## non-crystalline In–Ga–Zn oxide with [In]:[Ga]:[Zn] = 3:1:1, O atom (bonded to 3 In and 1 Ga; 3.58 Å from the defect) at an O vacancy with one H 2.2 Å away (charge -1; as H on metal; the missing O was bonded to 4 In; the metals nearest to the vacant site are In at 1.8 Å, In at 2.0 Å, In at 2.4 Å, In at 2.6 Å and In at 3.7 Å)
HSE06 on r²SCAN geometries results
remark: such values missed their lab check; a learned potential made the glass; it may ionize in a larger cell; metals trap two of the electrons, and in HSE06 such forms are almost never as stable as charge +1
C_Q (e²qQ/h) of ¹⁷O: 2.63 MHz